Computed values

## amorphous phase of In-Ga-Zn-O with 4:1:1 cation stoichiometry, O atom (bonded to 2 In and 1 Zn; 3.28 Å from the defect) at an O vacancy holding one H (charge +1; as H on metal; the missing O was bonded to 3 In; nearest metals In at 2.1 Å, In at 2.3 Å, In at 2.5 Å, In at 3.1 Å and In at 3.2 Å)
r2SCAN results
remark: not checked against measurements; a learned potential made the glass; without the cell's charged background, about 0.2 eV higher per unit of positive charge; with the core hole its sign may differ
initial-state O 1s binding-energy shift (relative to its element's mean in the defect-free film): -0.15 eV
initial-state O 1s binding-energy shift (relative to the same atom without the defect): 0.07 eV

## amorphous phase of In-Ga-Zn-O with 2:3:1 cation stoichiometry, O atom (bonded to 2 In and 1 Ga; 3.38 Å from the defect) at interstitial H (charge +1; as a hydroxyl; nearest metals Ga at 2.5 Å, In at 2.6 Å, In at 2.8 Å, In at 2.8 Å and In at 3.1 Å)
r2SCAN results
remark: not checked against measurements; a learned potential made the glass; without the cell's charged background, about 0.2 eV higher per unit of positive charge; with the core hole its sign may differ
initial-state O 1s binding-energy shift (relative to its element's mean in the defect-free film): -0.11 eV
initial-state O 1s binding-energy shift (relative to the same atom without the defect): 0.33 eV

## amorphous phase of In-Ga-Zn-O with 3:2:1 cation stoichiometry, O atom (bonded to 1 In and 2 Ga; 2.89 Å from the defect) at an O vacancy (charge +2; the missing O was bonded to 1 In and 2 Ga; nearest metals Ga at 1.7 Å, In at 2.4 Å, Ga at 2.9 Å, Ga at 3.0 Å and In at 3.4 Å)
r2SCAN results
remark: not checked against measurements; a learned potential made the glass; includes a lasting rearrangement of the glass; without the cell's charged background, about 0.2 eV higher per unit of positive charge; with the core hole its sign may differ
initial-state O 1s binding-energy shift (relative to its element's mean in the defect-free film): 0.02 eV
initial-state O 1s binding-energy shift (relative to the same atom without the defect): -0.24 eV

## amorphous indium zinc oxide with an atomic In:Zn ratio of 1:2, O atom (bonded to 3 In and 1 Zn; 3.29 Å from the defect) at an O vacancy holding one H (charge +1; as H on metal; the missing O was bonded to 1 In and 3 Zn; nearest metals Zn at 1.7 Å, In at 1.9 Å, Zn at 2.2 Å, Zn at 2.7 Å and In at 3.3 Å)
r2SCAN results
remark: not checked against measurements; a learned potential made the glass; without the cell's charged background, about 0.2 eV higher per unit of positive charge; with the core hole its sign may differ
initial-state O 1s binding-energy shift (relative to its element's mean in the defect-free film): 0.20 eV
initial-state O 1s binding-energy shift (relative to the same atom without the defect): -0.02 eV